{"formula": "Ba2SrWO6", "sg": "I4/m", "xc": "DFT-PBEsol", "lowest optical phonon frequency at Γ (imaginary shown as negative) [cm⁻¹]": -40.47, "direction-averaged optical dielectric constant": 4.523, "static refractive index n(0) averaged over directions": 2.127, "extraordinary minus ordinary refractive index": 0.032}